First-principles data

interstitial O near the interface of HfO2/SiO2 on Si(110), 2.3 Å into the amorphous HfO2 from interface 3, the second interface of SiO2 with HfO2, bonded to 3 Hf + 1 O at charge 0, bonded to 2 Hf at charge -2, Fermi level at the VBM of Si, against O2 molecules by HISS (remark: one site in one model; not converged with the cell's size; not checked against measurements) -> formation energy (q = -2) 0.02 eV
ZrHF3 adsorbed on Al-terminated D023-ZrAl3(110) by rev-vdW-DF2 (remark: this method missed its lab check) -> E_form (ref. Zr(s), HF(g), H2(g)) -6.79 eV
BH2 on Mo(110) in the presence of preadsorbed acac (2.3 ligands/nm²), 1.75 nm² cell, acac: acetylacetonate by rev-vdW-DF2 (remark: this method missed its lab check on clean surfaces; the layer rearranges into a higher form than its reference, and a lower one may exist; the layer has a lower arrangement that the search missed) -> formation energy relative to BH3(g) and H2(g) -2.28 eV
interstitial O in amorphous InGaZnO4, at a site where it rests at charge 0 as a peroxide ion, with O bonded to Ga at 1.87 Å, Zn at 2.24 Å, and O bonded to Zn at 2.02 Å, Zn at 2.17 Å, In at 2.31 Å, Fermi level at the conduction band minimum, against ½O2 by HSE06 (remark: a learned potential made the glass; not checked against measurements, and a related check on crystals missed; one site in one model) -> defect formation energy, q = -2 -0.94 eV
Al(CH3CH(CH2)CH3)3Cl adsorbed on Al/Cu-terminated η2-CuAl(001) (axes b < c < a) by RPBE//rev-vdW-DF2 (remark: the same calculation in rev-vdW-DF2 missed its lab check) -> E_f (vs. Al(s), CH4(g), HCl(g), H2(g)) 8.39 eV
CF3CCHC(CF3)O* on Al/Cu-terminated θ-CuAl2(101) by optB88-vdW//rev-vdW-DF2 (remark: the same calculation in rev-vdW-DF2 missed its lab check) -> energy of formation from H2O(g), CH4(g), HF(g) and H2(g) 7.37 eV
SiN(C(CH3)(NCH3))(CH3) on the Ni/Si-terminated (010) surface of NiSi (axes b < a < c) by RPBE//rev-vdW-DF2 (remark: the same calculation in rev-vdW-DF2 missed its lab check) -> energy of formation from CH4(g), NH3(g), SiH4(g) and H2(g) 4.23 eV
Ga on Si's site near the interface of SiO2 on Si(001) (model 3), 1.6 Å into the amorphous SiO2 from interface 2, at a site bonded to 4 O, Fermi level at the VBM of Si, against α-Ga and Si by HSE06 (remark: one site in one model; a hybrid's energy for a metal is a doubtful reference; not checked against measurements) -> formation energy (q = -1) 3.52 eV
one Si atom replacing C in the vicinity of the SiO2/4H-SiC(1-100) interface, 1.9 Å into the 4H-SiC from interface 1, at a site bonded to 4 Si, Fermi level at the VBM of 4H-SiC, against Si and graphite by HSE06 (remark: one site in one model; not checked against measurements) -> formation energy (q = +2) 4.21 eV, formation energy (q = +1) 3.76 eV, formation energy (q = 0) 4.01 eV
CHC adsorbed on RuAl(110) exposing both Al and Ru atoms by rev-vdW-DF2 (remark: this method missed its lab check) -> formation energy relative to CH4(g) and H2(g) 2.27 eV
interstitial O near the interface of Hf0.5Zr0.5O2/SiO2 on Si(001), 0.7 Å into the amorphous SiO2 from interface 2, the first interface of SiO2 with Hf0.5Zr0.5O2, bonded to 1 Hf + 2 Zr at charge 0, bonded to 1 Hf + 2 Si at charge -2, Fermi level at the VBM of Si, against O2 molecules by r²SCAN (remark: one site in one model; its depth differs with its charge; not checked against measurements) -> formation energy (q = -1) 0.96 eV, formation energy (q = -2) -2.08 eV
oxygen interstitial close to the amorphous Al2O3/amorphous InGa3Zn2O8 interface, 2.2 Å into the amorphous InGa3Zn2O8 from interface 1, bonded to 1 Al + 1 In + 1 Zn at charge +2, bonded to 2 Al + 1 Ga + 1 Zn at charge -2, Fermi level at the VBM of amorphous InGa3Zn2O8, against O2 molecules by HSE06 (remark: one site in one model; includes a wider rearrangement of the stack; not converged with the cell's size; not checked against measurements) -> formation energy (q = 0) 0.66 eV
SiH2CH3 adsorbed on Ni-precovered (15.6 nm⁻²) Si-terminated NiSi2(111), slab cell with a surface area of 1.15 nm² by optB88-vdW//rev-vdW-DF2 (remark: the same calculation in rev-vdW-DF2 missed its lab check on clean surfaces) -> ΔE_form with CH4, SiH4 and H2 gases as the energy reference -1.18 eV, adsorption energy relative to that on the clean surface (positive = destabilized) -0.65 eV
CH2OH adsorbed on Ru(10-15) precovered with 1.2 dmbd per nm², 1.69 nm² cell, dmbd: 2,3-dimethylbutadiene by rev-vdW-DF2 (remark: this method missed its lab check on clean surfaces) -> ΔE_form with CH4, H2O and H2 gases as the energy reference 0.37 eV
tmm adsorbed on Al-terminated Ni2Al3(10-11), tmm: trimethylenemethane by r2SCAN+rVV10//rev-vdW-DF2 (remark: the same calculation in rev-vdW-DF2 missed its lab check) -> formation energy relative to CH4(g) and H2(g) 2.35 eV
interstitial hydrogen near the interface of SiO2 with Si0.75Ge0.25(001) pseudomorphically strained to Si, 1.0 Å into the amorphous SiO2 from interface 2, bonded to 1 O at charge +1, bonded to 1 Si at charge -1, Fermi level at the VBM of Si0.75Ge0.25, against H2 molecules by HISS (remark: one site in one model; not checked against measurements) -> formation energy (q = +1) 0.58 eV, formation energy (q = -1) 2.30 eV